First-principles data

ThCo3 (P21/m, No. 11) by DFT (r2SCAN) => density 10.54 g/cm³, energy above competing phases 156 meV/atom, cohesive energy 4.97 eV/atom, states at Fermi level 0.82 per eV per atom